Task: estimate the DFT-r2SCAN result for an O atom (bonded to 2 In, 1 Ga and 1 Zn; 3.01 Å from the defect) at interstitial H (charge -1; as H on metal; nearest metals Zn at 1.6 Å, Ga at 1.7 Å, Zn at 3.0 Å, Zn at 3.2 Å and Ga at 3.3 Å) in InGaZnO4 in the amorphous phase (remark: such values missed their lab check; a learned potential made the glass; usually not the lowest form at this charge).
Answer: oxygen-17 quadrupolar coupling C_Q -3.09 MHz and η (EFG) 0.38

Q: What does r²SCAN with semicore states give for an O atom (bonded to 1 In, 1 Ga and 2 Zn at 1.90 to 2.48 Å) in amorphous In-Ga-Zn oxide (In:Ga:Zn = 1:1:2) (defect-free, quenched sample 5) (remark: such values missed their lab check; a learned potential made the glass)?
A: The oxygen-17 quadrupolar coupling C_Q is 2.94 MHz.